F_O in a-InGaZnO4, O site originally coordinated by Zn (1.97 Å) and three In (2.06, 2.20 and 2.21 Å) | HISS (remark: a learned potential made the glass; not checked against measurements; one site in one model; the ion has left its site, so it's more like an interstitial near a neutral vacancy) | (+/-) level's depth below the conduction band minimum 0.34 eV